TiSnTe$_2$ (R$\bar{3}$m)
functional: r2SCAN+rVV10
plasma frequency: 4.04 eV
rms Fermi velocity: 5.38 ×10⁵ m/s
resistivity times mean free path: 18.6 ×10⁻¹⁶ Ω m²
lowest plasma frequency: 1.41 eV
highest plasma frequency: 4.85 eV
resistivity times mean free path along best axis: 13.4 ×10⁻¹⁶ Ω m²

La$_2$Ni$_9$In (Cmmm)
functional: DFT-r2SCAN
plasma frequency: 2.95 eV
rms Fermi velocity: 2.63 ×10⁵ m/s
resistivity times mean free path: 16.7 ×10⁻¹⁶ Ω m²
lowest plasma frequency: 2.78 eV
highest plasma frequency: 3.09 eV
resistivity times mean free path along best axis: 14.7 ×10⁻¹⁶ Ω m²

YPtGa$_2$ (Cmcm)
functional: DFT-r2SCAN
plasma frequency: 4.36 eV
rms Fermi velocity: 6.21 ×10⁵ m/s
resistivity times mean free path: 17.0 ×10⁻¹⁶ Ω m²
lowest plasma frequency: 3.87 eV
highest plasma frequency: 5.02 eV
resistivity times mean free path along best axis: 12.7 ×10⁻¹⁶ Ω m²

Sr$_3$Pt$_2$Zn$_9$ (Immm)
functional: DFT-r2SCAN
plasma frequency: 4.12 eV
rms Fermi velocity: 5.76 ×10⁵ m/s
resistivity times mean free path: 18.1 ×10⁻¹⁶ Ω m²
lowest plasma frequency: 3.40 eV
highest plasma frequency: 4.74 eV
resistivity times mean free path along best axis: 13.6 ×10⁻¹⁶ Ω m²

Sc$_4$RuTe (P2$_1$/m)
functional: DFT-r2SCAN
plasma frequency: 1.63 eV
rms Fermi velocity: 1.74 ×10⁵ m/s
resistivity times mean free path: 34.8 ×10⁻¹⁶ Ω m²
lowest plasma frequency: 1.38 eV
highest plasma frequency: 1.87 eV
resistivity times mean free path along best axis: 27.6 ×10⁻¹⁶ Ω m²

Tb4Ni10Ga21 (C2/m)
functional: DFT-r2SCAN
plasma frequency: 3.61 eV
rms Fermi velocity: 5.16 ×10⁵ m/s
resistivity times mean free path: 20.7 ×10⁻¹⁶ Ω m²
lowest plasma frequency: 1.73 eV
highest plasma frequency: 5.52 eV
resistivity times mean free path along best axis: 9.29 ×10⁻¹⁶ Ω m²

Zr3Se4 (P63/m)
functional: r2SCAN+rVV10
plasma frequency: 1.85 eV
rms Fermi velocity: 3.86 ×10⁵ m/s
resistivity times mean free path: 57.5 ×10⁻¹⁶ Ω m²
lowest plasma frequency: 1.63 eV
highest plasma frequency: 1.95 eV
resistivity times mean free path along best axis: 52.1 ×10⁻¹⁶ Ω m²

Sc$_2$MgMo (Pmmm)
functional: DFT-r2SCAN
plasma frequency: 3.72 eV
rms Fermi velocity: 3.25 ×10⁵ m/s
resistivity times mean free path: 12.5 ×10⁻¹⁶ Ω m²
lowest plasma frequency: 3.39 eV
highest plasma frequency: 4.04 eV
resistivity times mean free path along best axis: 10.9 ×10⁻¹⁶ Ω m²

Mg$_2$Ir$_2$Al$_3$ (C2/m)
functional: DFT-r2SCAN
plasma frequency: 4.57 eV
rms Fermi velocity: 6.01 ×10⁵ m/s
resistivity times mean free path: 15.0 ×10⁻¹⁶ Ω m²
lowest plasma frequency: 3.48 eV
highest plasma frequency: 5.39 eV
resistivity times mean free path along best axis: 12.0 ×10⁻¹⁶ Ω m²

Rh$_2$CoSn (I4/mmm)
functional: DFT-r2SCAN
plasma frequency: 4.65 eV
rms Fermi velocity: 6.00 ×10⁵ m/s
resistivity times mean free path: 16.4 ×10⁻¹⁶ Ω m²
lowest plasma frequency: 4.02 eV
highest plasma frequency: 5.70 eV
resistivity times mean free path along best axis: 9.30 ×10⁻¹⁶ Ω m²

YScPdAg (F$\bar{4}$3m)
functional: DFT-r2SCAN
plasma frequency: 5.52 eV
rms Fermi velocity: 5.73 ×10⁵ m/s
resistivity times mean free path: 9.60 ×10⁻¹⁶ Ω m²

Pd$_{12}$SiBi$_3$ (P4/mmm)
functional: DFT-r2SCAN
plasma frequency: 3.48 eV
rms Fermi velocity: 3.18 ×10⁵ m/s
resistivity times mean free path: 15.2 ×10⁻¹⁶ Ω m²
lowest plasma frequency: 3.04 eV
highest plasma frequency: 3.68 eV
resistivity times mean free path along best axis: 13.6 ×10⁻¹⁶ Ω m²

Ca3Mg3In2 (P-62m)
functional: DFT-r2SCAN
plasma frequency: 4.31 eV
rms Fermi velocity: 6.46 ×10⁵ m/s
resistivity times mean free path: 18.1 ×10⁻¹⁶ Ω m²
lowest plasma frequency: 3.38 eV
highest plasma frequency: 5.74 eV
resistivity times mean free path along best axis: 11.0 ×10⁻¹⁶ Ω m²

Sr$_8$In (I4/mmm)
functional: DFT-r2SCAN
plasma frequency: 2.31 eV
rms Fermi velocity: 3.57 ×10⁵ m/s
resistivity times mean free path: 35.5 ×10⁻¹⁶ Ω m²
lowest plasma frequency: 2.30 eV
highest plasma frequency: 2.33 eV
resistivity times mean free path along best axis: 33.5 ×10⁻¹⁶ Ω m²

Hf$_4$RuRh$_3$ (I4/mmm)
functional: DFT-r2SCAN
plasma frequency: 5.26 eV
rms Fermi velocity: 5.12 ×10⁵ m/s
resistivity times mean free path: 9.60 ×10⁻¹⁶ Ω m²
lowest plasma frequency: 5.13 eV
highest plasma frequency: 5.51 eV
resistivity times mean free path along best axis: 9.31 ×10⁻¹⁶ Ω m²

Ca$_8$LaPd$_6$ (R$\bar{3}$)
functional: DFT-r2SCAN
plasma frequency: 2.40 eV
rms Fermi velocity: 4.21 ×10⁵ m/s
resistivity times mean free path: 37.5 ×10⁻¹⁶ Ω m²
lowest plasma frequency: 2.34 eV
highest plasma frequency: 2.52 eV
resistivity times mean free path along best axis: 33.2 ×10⁻¹⁶ Ω m²